First-principles data

Q: What does DFT-PBEsol give for an As substitutional on S in a sheet of TaS₂ (1 in 24) (remark: doubtful)?
A: The energy of substitution is 1.8 eV.

Q: What does DFT (r2SCAN) give for a P substitutional on N (next to 2 In, 3 Sc and 1 Y) in Y₃Sc₂InN₆ (Cm, No. 8) (1 in 12)?
A: The energy of substitution is 2.0 eV.

Task: estimate the SCAN+rVV10 result for Si substituting for Ge in Ag2CdGeS4 (Pmn21) (1 in 4) (remark: doubtful: it includes the strain energy of another functional's geometry).
Answer: energy of substitution -1.1 eV

Task: estimate the DFT-PBEsol result for a Fe substitutional on Al in B20 PdAl (1 in 16).
Answer: energy of substitution 2.2 eV

Task: estimate the hybrid DFT (HSE06) result for an Ag substitutional on Cu in ordered CuIn₀.₅Ga₀.₅S₂ (I-42m, No. 121) (1 in 8) (remark: doubtful: it includes the strain energy of another functional's geometry).
Answer: energy of substitution 0.5 eV

Q: What does PET-OMat-S (machine-learned potential) give for an Al substitutional on Ga in Ti₃Ga (Pm-3n, No. 223) (1 in 8)?
A: The energy of substitution is 0.4 eV.

Q: What does DFT (r2SCAN) give for a Sn substitutional on Al (site 4 of 4) in ordered Ga₀.₅Al₀.₅As₀.₁₂₅Sb₀.₈₇₅ (Cm, No. 8) (1 in 12) (remark: doubtful)?
A: The energy of substitution is 1.2 eV.

Q: What does DFT (r2SCAN) give for Al substituting for Si (site 2 of 5) in Ge6Si5C (Pm) (1 in 10)?
A: The energy of substitution is 0.8 eV.

Task: estimate the PET-OMat-S (machine-learned potential) result for a N substitutional on S (site 1 of 2) in ordered PbS₀.₆Se₀.₄ (C2/m, No. 12) (1 in 9).
Answer: energy of substitution 3.2 eV

Task: estimate the PET-MAD-S 1.6 (machine-learned potential) result for an As substitutional on Se (site 6 of 6) in TiSnTaSe₆ (P3m1, No. 156) (1 in 24) (remark: doubtful: it includes the strain energy of another functional's geometry).
Answer: energy of substitution 1.1 eV

Task: estimate the PET-OMat-S (machine-learned potential) result for a Sb substitutional on Au in AuCu I (1 in 16).
Answer: energy of substitution 0.5 eV

Task: estimate the PET-MAD-S 1.6 (machine-learned potential) result for Sr substituting for Ba in BaPt4Si4 (I4/m) (1 in 4).
Answer: energy of substitution 0.0 eV

Task: estimate the hybrid DFT (HSE06) result for a P substitutional on Se (site 1 of 2) in Y₈C₃NSe₄ (R-3m, No. 166) (1 in 8).
Answer: energy of substitution 1.1 eV

Task: estimate the hybrid DFT (HSE06) result for Ca substituting for Sr in Sr2Pt3AgAl4 (P-4m2) (1 in 8).
Answer: energy of substitution -0.2 eV

Q: What does SevenNet-l3i5 (machine-learned potential) give for a Ti substitutional on Y in MgY₂Sn₉ (P4/mmm, No. 123) (1 in 4)?
A: The energy of substitution is 1.8 eV.

Task: estimate the DFT (r2SCAN) result for a Sr substitutional on Y in Y₃AuAl₃Ge₂ (P31m, No. 157) (1 in 9).
Answer: energy of substitution 0.9 eV